Computed values

zinc-blende-type Al$_{0.75}$Sc$_{0.25}$N alloyed with Zn and Si at cation fractions of 2.08% and 2.08%, respectively, stress-free, one quasi-random Al34Sc12SiZnN48 cell
functional: HSE06 on r²SCAN+rVV10 geometries
remark: not checked against measurements
E − E$_{wz}$: 102.1 meV per formula unit

cubic rocksalt (B1) GaN with zinc and zirconium substituting 25% and 25% of the cations, respectively, stress-free, one quasi-random Ga24Zn12Zr12N48 cell
functional: r2SCAN meta-GGA
remark: the same calculation in r2SCAN+rVV10 missed its lab check
E − E$_{wz}$: 422.9 meV per formula unit